First-principles data

crystalline SiO2 in the α-cristobalite form, (101) face, with 4.9 F atoms/nm², etch step (*O)SiF3 + *Si-F → *O-*Si + SiF4(g) (SiF4 leaving, with a neighbour's F; once the site has reacted with 2 HF), in-plane supercell area: 1.63 nm2; transition-state theory on rev-vdW-DF2//r2SCAN+rVV10 (remark: r2SCAN+rVV10 missed its lab check on barriers; a lower path may exist); log10(k/s⁻¹) for barrier crossing at 25 °C -37.7; log10(k/s⁻¹) for barrier crossing at 250 °C -16.4; log10(k/s⁻¹) for barrier crossing at 600 °C -5.1